Calculated properties

Sr3La5Mn4Ta4O24 (space group No. 1) by r2SCAN -> shear modulus 63 GPa, Young's modulus 166 GPa